Task: estimate the r2SCAN meta-GGA result for germanium-doped InSb (F-43m) with a dopant concentration of 4.5×10²⁰ atoms/cm³ (3.12% of the antimony replaced) (non-SOC calculation, ordered array of charge-neutral dopants, undoped r2SCAN+rVV10 cell parameters) (remark: the same calculation in HSE06 missed its lab check).
Answer: Burstein–Moss shift ΔE_BM (undoped host, rigid bands, same hole concentration) 0.404 eV, Drude effective mass for an equal density of holes in the rigid bands of the undoped host 0.375 m_e and rigid-band unscreened plasma energy of the pristine host at equal hole density 1.29 eV

Q: What does r2SCAN+rVV10 with HSE06 band edges give for the gold interstitial in ZnTe (growth conditions chosen to minimise the dopant's formation energy, Au chemical potential 0 eV referenced to the element) (remark: a lower state may be missing; not checked against measurements)?
A: The E_form at the VBM (q = +1) is 0.75 eV and the E_form at the VBM (q = -1) is 4.16 eV.

Task: estimate the vdW-DF2 result for atomic N adsorbed on TiN(111), with a full layer of F in the places of the next N (coverage of 1.08 × 10¹⁴ cm⁻²) (remark: an idealized termination; a bond of the surface opens).
Answer: shortest bond from adsorbate N to surface Ti 1.78 Å

Q: What does r2SCAN with semicore states give for an O atom (bonded to 1 In, 1 Ga and 1 Zn at 1.83 to 2.15 Å) (the lower in coupling of 2 such) in amorphous In-Ga-Zn oxide (In:Ga:Zn = 3:2:1) (defect-free, quenched sample 7) (remark: such values missed their lab check; a learned potential made the glass)?
A: The ¹⁷O quadrupole coupling C_Q (eQV_zz/h) is 4.45 MHz.